DFT results

outward migration of atomic fluorine at the silicon-terminated (10-12) surface of TaSi2, F coverage 9.8 atoms/nm² (10 per cell), most weakly bound atom moving from its most stable subsurface site (depth ≤ 2.15 Å) to its most stable surface site, the rest staying adsorbed / RPBE + harmonic transition-state theory on rescaled rev-vdW-DF2 geometries and vibrations (remark: not checked against measurements; the layer reconstructs the surface, and other reconstructions may be lower; metastable, as a structure with a displaced host atom lies over 1 eV lower; the saddle leads to a state with another adatom moved) / log₁₀(k/s⁻¹) at 200 °C 11.5 / log₁₀(k/s⁻¹) at 300 °C 11.8 / log₁₀(k/s⁻¹) at 400 °C 11.9
hydrogenated amorphous silicon, with 10% H (modelled as H12Si108), reaction Si-Si + CH3OH → Si-OCH3 + H-Si of one molecule with one Si-Si bond, at one 2.45 Å bond picked for a low transition state, with the attacked Si bonded to 1 H and 3 Si, and the leaving Si to 4 Si at angles of 109°, 119° and 122° to the bond / transition-state theory on r2SCAN+rVV10 (remark: not checked against measurements; a learned potential made the glass; may be several orders of magnitude too high; no tunnelling or back reaction) / log10 of the rate constant in s⁻¹ from the pre-reaction complex at 25 °C -7.1
N in-diffusion at Si-terminated NiSi2(111), 5.9 N/nm² adlayer (3/cell), weakest-bound atom, subsurface ≤ 2.58 Å deep → 2.58–5.16 Å deep, most stable site of each range, rest on the surface / BEEF-vdW + harmonic transition-state theory on rescaled rev-vdW-DF2 geometries and vibrations (remark: not checked against measurements; the layer reconstructs the surface, and other reconstructions may be lower; a whole plane shifted sideways, so it may depend on the slab's size) / log₁₀(k/s⁻¹) at 200 °C -4.1 / log₁₀(k/s⁻¹) at 300 °C -1.1 / log₁₀(k/s⁻¹) at 400 °C 1.0
outward migration of atomic oxygen at the silicon-terminated (021) surface of ZrSi2, axes c < a < b, 9.8×10¹⁴ O atoms/cm² adlayer (6 per cell), weakest-bound atom, others on the surface, most stable site 2.58–5.16 Å deep → most stable site ≤ 2.58 Å deep / r2SCAN+rVV10 + harmonic transition-state theory on rescaled rev-vdW-DF2 geometries and vibrations (remark: not checked against measurements) / log₁₀(k/s⁻¹) at 200 °C 0.8 / log₁₀(k/s⁻¹) at 300 °C 3.0 / log₁₀(k/s⁻¹) at 400 °C 4.5